Crystal & Symmetry & Method & Volume [Å³/atom] \\
\hline
scandium aluminum oxide (ScAl3O6) & Cm & PBE & 10.3 \\